HSE06 (relaxed in HSE06) predicts that fluorine interstitial (F_i) in a-In-Ga-Zn-O with In:Ga:Zn = 2:1:3 (at a site where it rests at charge -1 as a fluoride ion, with F bonded to Zn at 2.06 Å, In at 2.19 Å, Zn at 2.44 Å, In at 2.54 Å, Fermi level at the conduction band minimum, against ½F2) (remark: a learned potential made the glass; not checked against measurements; one site in one model) has a formation energy of the defect in the -1 charge state of -2.93 eV.
transition-state theory on optB88-vdW//r2SCAN+rVV10 predicts that the reaction Zr(NMe2)4 → C8H23N4Zr* + H* (by C-H scission, on the surface's metal atoms; Zr(NMe2)4 = tetrakis(dimethylamido)zirconium) at a full inhibitor layer of aniline (bound by aniline → C6H6N* + ½ H2; 4.5 per nm²) on clean TiN(100) surface (1.78 nm² supercell, gas pressure 10 Pa) (remark: not checked against measurements; a higher saddle may lie on the way; an unconfirmed saddle; with estimated vibrations) has a log10 of the rate constant of the reverse reaction in s⁻¹ at 250 °C of 7.5 and a log10 of the reaction probability at 250 °C of -31.8.
HSE06 on r2SCAN geometries gives an O atom (bonded to 2 In, 1 Ga and 1 Zn at 1.84 to 2.36 Å) in amorphous In-Ga-Zn oxide (In:Ga:Zn = 3:1:2) (defect-free, quenched sample 2) (remark: such values missed their lab check; a learned potential made the glass) a ¹⁷O quadrupole coupling C_Q (eQV_zz/h) of 3.40 MHz.
DFT (r2SCAN) predicts that Al on Si's site next to F on O's site in α-quartz SiO2 (P3221) (charge 0, C1 symmetry) has an average Al–O bond length over 3 bonds to the defect Al of 1.693 Å, a F-Si bond distance at the defect site of 1.656 Å and a net spin magnetic moment of 0 μ_B.
HSE06 on r2SCAN geometries gives a Zn atom (bonded to 4 O; 2.97 Å from the defect) at an O vacancy (charge +2; the missing O was bonded to 4 Zn; nearest metals Zn at 2.2 Å, Zn at 2.6 Å, Zn at 3.0 Å, Ga at 3.1 Å and Zn at 3.2 Å) in amorphous Ga-Zn oxide (Ga:Zn = 1:2) (remark: such values missed their lab check; a learned potential made the glass) a ⁶⁷Zn quadrupole coupling constant (C_Q) of 38.7 MHz.
DFT (r2SCAN) predicts that cleavage along the (110) plane of Al (#225) (fracture between adjacent planes of atoms initially 1.41 Å apart) has a traction at a rigid opening displacement of 1.4 Å of 8.04 GPa, a traction at a rigid opening displacement of 1.9 Å of 5.18 GPa, a traction at a rigid opening displacement of 2.6 Å of 2.66 GPa and a traction at a rigid opening displacement of 3.6 Å of 0.90 GPa.
DFT (r2SCAN) predicts that H interstitial in amorphous Ga-Zn-O (Ga:Zn = 1:5) (N = 150 atoms, sample 1, E_F − E_CBM = 0, with respect to ½H₂) (remark: a learned potential made the glass; the activation energy is too high, to judge by measurements) has a formation plus migration energy for long-range diffusion, from the lowest-energy site, charge state +1 of 0.27 eV.
PBE0-D3(BJ) gives gaseous BHF2 a bond length d(B–F) of 1.31 Å and a bond length d(B–H) of 1.19 Å.